Calculated properties

Calculations on the electron-attachment-induced fragmentation of vapor-phase NFBr into NF⁻ and neutral Br with ωB97M-V//ωB97X-D3(BJ) (remark: not checked against measurements) yield a 0 K thermochemical threshold energy of 1.16 eV. With B2GP-PLYP-D3(BJ)//ωB97X-D3(BJ), we obtain for Bi–I bond cleavage on electron attachment to gas-phase BiI giving I⁻ and neutral Bi (remark: not checked against measurements) a 0 K thermochemical threshold energy of -0.74 eV. Calculations on the electron-induced heterolytic cleavage POCl3 → POCl2⁺ + Cl⁻ in the gas phase with B2GP-PLYP-D3(BJ)//ωB97X-D3(BJ) (remark: not checked against measurements) yield a 0 K thermochemical threshold energy of 8.95 eV. With B2GP-PLYP-D3(BJ)//ωB97X-D3(BJ), we obtain for the appearance of Cl⁺ from gaseous B(SiCl3)Cl2 under electron impact (co-products: B(SiCl3)Cl + 2 e⁻) (remark: not checked against measurements) a 0 K thermochemical threshold energy of 17.91 eV. Calculations on the gas-phase dissociative electron attachment e⁻ + Sn(vinyl)3 → Sn(vinyl)2⁻ + C2H3 with B2GP-PLYP-D3(BJ)//ωB97X-D3(BJ) (remark: not checked against measurements) yield a 0 K thermochemical threshold energy of 0.83 eV. Calculations on electron attachment to an isolated GeCl(OH)2 molecule with dissociation into neutral GeCl(OH) and the OH⁻ anion with r2SCAN-D4//ωB97X-D3(BJ) (remark: not checked against measurements) yield a 0 K thermochemical threshold energy of 0.59 eV. Calculations on the gas-phase dissociative ionization e⁻ + GaCl(NEtMe) → GaCl⁺ + NEtMe + 2 e⁻ with B2GP-PLYP-D3(BJ)//ωB97X-D3(BJ) (remark: not checked against measurements) yield a 0 K thermochemical threshold energy of 10.75 eV. Calculations on AsI2⁺ formation from gas-phase AsOI2 (e⁻ + AsOI2 → AsI2⁺ + O + 2e⁻) with B2GP-PLYP-D3(BJ)//ωB97X-D3(BJ) (remark: not checked against measurements) yield a 0 K thermochemical threshold energy of 11.32 eV.